Simulation summary

Crystal & Space group & System & Method & Remark & Result \\
\hline
beta-Si3N4 & P63/m & Bi on Si's site, charge -1, atom: Si with 4 N at 1.62 to 1.78 Å, 2.9 Å from the defect & HSE06 ΔSCF on r²SCAN geometries & such values missed their lab check; the frozen core may make Si's shifts 10 to 20% too large & core-level Si 2p binding-energy shift (relative to the perfect crystal) -1.52 eV \\
4H-silicon carbide & - & Si–O complex (Si$_{C}$–O$_{i}$), 4H polytype, charge +2, on the C site with 4 Si at 1.88 to 1.90 Å, atom: Si with 1 O at 1.71 Å, 1 C at 2.03 Å and 3 Si at 2.11 to 2.35 Å, part of the defect & HSE06 ΔSCF on r²SCAN geometries & such values missed their lab check; the frozen core may make Si's shifts 10 to 20% too large & core-level Si 2p binding-energy shift (relative to the mean over Si's sites in the perfect crystal) 0.72 eV \\
SiO2 on Si(001) under 1.5% biaxial tension & - & Si atom (bonded to 1 H at 1.47 Å, 2 O at 1.62 to 1.75 Å and 1 Si at 2.32 Å; bonded to the added H; 0.2 Å into the Si from the interface) at interstitial H (charge +1; 0.4 Å into the amorphous SiO2 from the interface) in a stack & HSE06 ΔSCF & atoms' shifts narrowly missed their lab check; one small model of the interface; includes a wider rearrangement of the stack; the frozen core made Si's shifts 12% too large in test molecules & core-level Si 2p binding-energy shift (relative to the mean line inside the Si without the defect) 2.75 eV \\
c-silicon & - & In–Si complex (In$_{Si}$–Si$_{i}$), charge +1, atom: Si with 1 In at 2.49 Å and 9 Si at 2.59 to 3.00 Å, part of the defect & PBEsol ΔSCF on r²SCAN geometries & such values missed their lab check; one k-point can split like atoms by about 0.3 eV; the frozen core may make Si's shifts 10 to 20% too large & core-level Si 2p binding-energy shift (relative to the perfect crystal) 0.98 eV \\